Simulation summary

CuAuNi₂ (space group I4̄m2) was studied in r2SCAN+rVV10, where its mean density of states in a window of roughly ±0.4 eV centred on EF equals 0.874 states/eV per atom, its spin polarization ratio near the Fermi energy equals -64.05 % and its highest spin magnetic moment among all atomic sites equals 0.716 μB.
Within AM05, a neutral Rh_Al center (14-fold site) in Al₈Cu₂Ni₃Rh₃ (space group P4/mmm) (periodic cell with 32 atoms) is found to have a mean density of states in a window of roughly ±0.4 eV centred on EF of 0.435 states/eV per atom.